{"formula": "Cs1 In1 O2", "sg": "I4̄2d", "xc": "r²SCAN", "static relative permittivity": 11.5}